F-substituted a-HfO2 that started with 6.7 OH per nm², with 3.3 F per nm² replacing OH, recoil ejection of F from the surface, 1.19 nm² slab at 0 K, F launched along the outward normal from 1.93 Å below the top atom, 2 bonds to substrate Hf; r²SCAN molecular dynamics (remark: not checked against measurements; the fragment may still share charge with the slab where its flight was stopped; a learned potential made the glass); outward kinetic energy left to the F once it has escaped (estimated after a recoil of 9.932 eV) 0.44 eV
short-circuited RuO2(100)/Hf0.5Zr0.5O2(001)/RuO2(100) capacitor with a polar Pca2_1 film and O-terminated electrodes, 8 cation planes thick, ordered alloy, rutile RuO2 strained to fit the film, abrupt single-domain model, polarization counted from cubic fluorite, with 1/2 O removed and 1/2 N added for each outermost cation at its top interface, at the bottom electrode; TASK on r²SCAN+rVV10 geometries (remark: the same calculation in r2SCAN+rVV10 missed its lab check; an electrode reconstructed; sensitive to spin; includes any change in the interface's bonding); change in the electron barrier on polarization switching (pointing away from the electrode minus toward it) 2.03 eV
ordered AlSb0.125As0.875 (F-43m), Pb replacing Al, ordered alloy, 16e site, CN = 4 (As), mean bond 2.48 Å, Pb at -0.1 eV and Al at -0.54 eV relative to their elemental phases, under the growth that favours the defect most; r²SCAN with HSE06 band edges (remark: not checked against measurements); formation energy with Fermi level at valence band top (charge +1) 0.49 eV; formation energy with Fermi level at valence band top (charge 0) 1.64 eV; formation energy with Fermi level at valence band top (charge -1) 3.29 eV; formation energy with Fermi level in mid gap 1.32 eV
the reaction SiH3Cl* → SiH3* + Cl* on Ru/Si-terminated CsCl-type RuSi(110) precovered with 12.3 F per nm², 0.97 nm² cell; harmonic transition-state theory on rev-vdW-DF2 (remark: this method missed its lab check on clean surfaces' barriers; the layer has a lower arrangement that the search missed; the barrier may be far too high, as the path may not begin at the reactant's lowest pose; the surface itself rearranges; counts from the reactant's rearranged layer; the top may be too high, as its layer is in a higher form than the reactant's; may include a further rebuilding of the surface; only an estimate, as no saddle converged); log10 of the reaction probability per collision from the gas (300 °C, if the layer doesn't block it) -12.5
amorphous In-Zn mixed oxide with a molar In-to-Zn ratio of 5:1, In atom (bonded to 5 O and 1 H; to 6 O without the defect; 2.01 Å from the defect) at an O vacancy holding one H (charge +1; as H on metal; the missing O was bonded to 3 In and 1 Zn; nearest metals In at 1.8 Å, In at 2.0 Å, Zn at 2.2 Å, In at 2.4 Å and In at 3.4 Å); LAK on r²SCAN geometries (remark: such values missed their lab check, which had only other elements; a learned potential made the glass; includes a lasting rearrangement of the glass); quadrupole coupling C_Q of ¹¹⁵In 287 MHz
amorphous In-Zn mixed oxide with a molar In-to-Zn ratio of 1:5, Zn atom (bonded to 4 O; 3.57 Å from the defect) at an O vacancy holding one H (charge -1; as H on metal; the missing O was bonded to 2 In and 1 Zn; nearest metals In at 1.7 Å, Zn at 1.8 Å, In at 2.6 Å, Zn at 2.8 Å and In at 3.0 Å); HSE06 on r²SCAN geometries (remark: such values missed their lab check; a learned potential made the glass; it may ionize in a larger cell; metals trap two of the electrons, and in HSE06 such forms are almost never as stable as charge +1); quadrupole coupling C_Q of ⁶⁷Zn 12.8 MHz
bulk Ge (Fd-3m) containing S_Ge defects at a site fraction of 0.781% (3.4×10²⁰ cm⁻³), periodic arrangement of neutral dopant atoms, undoped bulk r2SCAN cell dimensions, without spin-orbit coupling, E_CBM evaluated at L; TASK on r²SCAN geometries (remark: not checked against measurements; its carriers are neither clearly free nor bound); shift of the valence band edge on doping (aligned at the host's cores) -0.058 eV; spectral weight kept by the valence band edge 97 %; share of the valence band edge on S 0.8 %; shift of the conduction band edge on doping (aligned at the host's cores) -0.092 eV; spectral weight kept by the conduction band edge 88 %; share of the conduction band edge on S 1.6 %
adsorbate-free NiAl(110), ordered monolayer of the thiol C11H24S (R-SH → RS* + ½ H2, R = undecyl); rev-vdW-DF2 (remark: not checked against measurements; a small difference, which magnifies errors); reaction energy per added molecule (on going from 3.46 to 4.33 per nm², negative if favourable) -1.7 eV
hydroxylated (101) face of α-cristobalite SiO2 with 4.9 OH nm⁻² present as single silanols, band of the O-H stretch of hydrogen-bonded OH bonded to Al and Si (one mode per cell) at the reacting site after the step O-SiMe3* + AlCl3 → O-AlCl2* + SiMe3Cl (earlier: SiMe3(NMe2) binds at O-H and loses NMe2 as HNMe2), cell covering 1.6 square nanometres; rev-vdW-DF2 (remark: such values missed their lab check in r2SCAN+rVV10; the product may have lower forms); harmonic wavenumber 3096 cm-1
CH2CH* → CH2* + CH* on Al/Ru-terminated RuAl(110); optB88-vdW//rev-vdW-DF2 (remark: the same calculation in rev-vdW-DF2 missed its lab check); activation barrier from the adsorbed reactant 1.07 eV
amorphous In-Ga-Zn-O (In:Ga:Zn = 5:1:6), In atom (bonded to 4 O; 2.57 Å from the defect) at an O vacancy (charge +2; the missing O was bonded to 2 In and 2 Zn; nearest metals Zn at 2.2 Å, In at 2.2 Å, Zn at 2.6 Å, In at 2.6 Å and Ga at 3.3 Å); r2SCAN meta-GGA (remark: not checked against measurements; a learned potential made the glass; without the cell's charged background, about 0.2 eV higher per unit of positive charge; with the core hole its sign may differ); initial-state In 1s binding-energy shift (relative to its element's mean in the defect-free film) 0.26 eV; initial-state In 1s binding-energy shift (relative to the same atom without the defect) 0.35 eV
the reaction N2H4* → NH2NH* + H* on Ru(0001) precovered with 9.8 CO per nm², 1.02 nm² cell; r²SCAN+rVV10//rev-vdW-DF2 (remark: the same calculation in rev-vdW-DF2 missed its lab check on clean surfaces' barriers); activation barrier from the adsorbed reactant 1.21 eV; reverse activation barrier from the separately adsorbed products 1.68 eV; energy of the transition state less that on the clean surface, both relative to the gas -0.30 eV
*CH3C(O)2CHC(O)O + *O → *CH3C(O)2CC(O)O + *OH on Rh(100); rev-vdW-DF2; C-H distance in the transition state (breaking bond) 1.50 Å; H-O distance in the transition state (forming bond) 1.16 Å; magnitude of the transition state's imaginary frequency (rigid slab) 1203 cm-1; net Bader charge on the adsorbate in the transition state -2.12 e; zero-point correction to the forward barrier -0.16 eV
interstitial H in amorphous In-W-Zn oxide (In:W:Zn = 3:1:2), 155-atom sample no. 1; HSE06 (relaxed in HSE06) + transition-state theory with r²SCAN prefactors (remark: a learned potential made the glass; the activation energy is too high, to judge by measurements on In-Ga-Zn oxides); log10 of the defect's diffusivity in cm²/s (at 100 °C, Fermi level at the conduction band minimum, with trapping at charge -1) -15.7; log10 of the defect's diffusivity in cm²/s (at 200 °C, Fermi level at the conduction band minimum, with trapping at charge -1) -12.7; log10 of the defect's diffusivity in cm²/s (at 300 °C, Fermi level at the conduction band minimum, with trapping at charge -1) -10.9; log10 of the defect's diffusivity in cm²/s (at 400 °C, Fermi level at the conduction band minimum, with trapping at charge -1) -9.6
gaseous YPhCl2⁻, doublet, rearranged, anion of: dichloro(phenyl)yttrium; ωB97X-D3(BJ); Hirshfeld charge on the Y atom 0.24 e; Hirshfeld charge on each Cl atom -0.39 e; Hirshfeld spin population on the Y atom 0.92; Hirshfeld spin population on each Cl atom 0.02
amorphous In-Ga-Zn oxide (In:Ga:Zn = 1:2:1), O atom (bonded to 2 In, 1 Ga and 1 Zn; 3.06 Å from the defect) at interstitial H (charge -1; as a hydroxyl; nearest metals Ga at 2.5 Å, In at 2.7 Å, In at 3.0 Å, Ga at 3.1 Å and Zn at 3.1 Å); r2SCAN meta-GGA (remark: not checked against measurements; a learned potential made the glass; it may ionize in a larger cell; metals trap two of the electrons, and in HSE06 such forms are almost never as stable as charge +1; without the cell's charged background, about 0.2 eV higher per unit of positive charge; with the core hole its sign may differ); initial-state O 1s binding-energy shift (relative to its element's mean in the defect-free film) 0.03 eV; initial-state O 1s binding-energy shift (relative to the same atom without the defect) 0.01 eV
diffusion of the interstitial N along the coincidence interface of Si-terminated NiSi2(111) with N-terminated TiN(111), 7:12 supercell match, relative rotation 10.9°, with the strain (-2.8% and -2.8%) applied to TiN; r2SCAN meta-GGA (remark: this method missed its lab check; an idealized interface); segregation energy from the same defect in bulk NiSi2 (negative if bound) -1.91 eV
the product complex of the gas-phase ligand exchange SiH3N(CH3)2 + In(CH3)3 → SiH2(CH3)(N(CH3)2) + InH(CH3)2, singlet; ωB97X-D3(BJ); In-H distance (bond that the reaction forms) 1.75 Å; In-H Mayer bond order (bond that the reaction forms) 0.91
ligand-exchange pathway from Al(CH3)2Cl + SiH2I2 to Al(CH3)2I + SiH2ClI in the gas phase; ωB97X-D3(BJ); activation entropy at 298 K and 1 bar (from separated reactants, singlet path) -184.6 J/(mol K); zero-point contribution to the activation enthalpy (from separated reactants, singlet path) 4.7 kJ/mol
the product complex of the gas-phase protolysis Sc(Me-amd)Cp2 + HCOOH → Sc(HCOO)Cp2 + HMe-amd, singlet; HMe-amd: N,N'-dimethylacetamidine, Me-amd: N,N'-dimethylacetamidinate; PBE0-D3(BJ)//ωB97X-D3(BJ) (remark: not checked against measurements); enthalpy at 298 K relative to the separated reactants -115.0 kJ/mol
parallel bilayer of CdCl2 midway between AbC AbC and AbC BcA stacking, anion positions in capital letters, lowest atomic plane first; DFT-LDA (remark: not checked against measurements); energy relative to AbC AbC stacking 11.27 meV per unit cell; interlayer spacing between the facing atomic planes 2.980 Å
β-Si3N4 (P63/m), Mg on Si's site next to interstitial O, charge -1, spin 1/2, about Cs symmetry, nucleus: Si with 4 N at 1.72 to 1.75 Å, 2.76 Å from the atom with the most spin; DD-PBE0 on HSE06 geometries (remark: the isotropic part lacks core polarization); isotropic ²⁹Si hyperfine coupling a 1.74 MHz; axial ²⁹Si hyperfine coupling b (A∥ = a + 2b) -0.57 MHz
H3PO4 attack on a Si(OH)3-OSiH3 cluster representing SiO2 with Si–O bond rupture in aqueous medium, 2 additional explicit H₂O, etchant at 1 mol L⁻¹, associative reaction path; r²SCAN-D4/SMD//B3LYP-D4 (remark: this method missed its lab check; the change with temperature is unreliable); log10 of the Eyring rate per bond in s⁻¹ (80 °C, 1 mol/L of etchant) 2.4; log10 of the Eyring rate per bond in s⁻¹ (160 °C, 1 mol/L of etchant) 2.6
gaseous ZrOF, name: fluorooxozirconium; binary-encounter-Bethe (BEB) theory on G0W0 levels//ωB97X-D3(BJ) (remark: not checked against measurements); total electron-impact ionization cross section at 50 eV 7.31 Å²; total electron-impact ionization cross section at 70 eV 7.84 Å²; total electron-impact ionization cross section at 100 eV 7.83 Å²; total electron-impact ionization cross section at 200 eV 6.55 Å²; total electron-impact ionization cross section at 500 eV 4.05 Å²; total electron-impact ionization cross section at 1000 eV 2.51 Å²